- rhombohedral CuSbTe2 (space group R-3m): DFT-PBEsol density 7.440 g/cm³, mean distance to the nearest neighbour 2.841 Å, lattice constant a 4.103 Å, lattice constant c 20.23 Å, mean distance from the Te site to its 6 nearest neighbours 2.915 Å
- rhombohedral tantalum molybdenum carbide (Ta4MoC5) (space group R-3m): DFT-PBEsol density 13.52 g/cm³, mean distance to the nearest neighbour 2.207 Å, lattice constant a 3.130 Å, lattice constant c 38.23 Å, mean distance from the Mo site to its 6 nearest neighbours 2.194 Å
- rhombohedral ordered W0.5Mo0.5 (space group R-3m): DFT-PBEsol density 14.98 g/cm³, mean distance to the nearest neighbour 2.720 Å, lattice constant a 8.888 Å, lattice constant c 5.440 Å
- B3 HfN, (001)-plane biaxial strain: -1.2%: DFT-PBEsol density 11.22 g/cm³, mean distance to the nearest neighbour 2.099 Å, shortest distance from Hf to its first shell of neighbours 2.099 Å, longest distance from Hf to its first shell of neighbours 2.099 Å, strain normal to the (001) plane 1.226 % [measured: unstrained HfN (cubic, Fm-3m): density 13.9 g/cm³]
- trigonal Ag3Bi2AsSe6 (space group P-3m1): DFT-r2SCAN density 7.548 g/cm³, mean distance to the nearest neighbour 2.850 Å, lattice constant a 4.080 Å, lattice constant c 19.68 Å, mean distance from the As site to its 6 nearest neighbours 2.776 Å
- trigonal S (space group P3121): DFT-PBEsol density 2.150 g/cm³, mean distance to the nearest neighbour 2.074 Å, lattice constant c 4.397 Å, mean distance from the S site to its 2 nearest neighbours 2.074 Å [measured: S (S8 molecular solid, Fddd): density 2.07 g/cm³ (298 K)]
- rhombohedral potassium rubidium manganese oxide (KRbMn2O3) (space group R-3m): DFT-PBEsol (remark: not the ground state) density 2.867 g/cm³, mean distance to the nearest neighbour 2.186 Å, lattice constant a 6.048 Å, lattice constant c 15.49 Å, mean distance from the Mn site to its 3 nearest neighbours 1.832 Å
- tetragonal sodium gallium hydride (NaGaH4) (space group P42/nmc): DFT-PBEsol density 2.189 g/cm³, lattice constant a 4.889 Å, lattice constant c 6.141 Å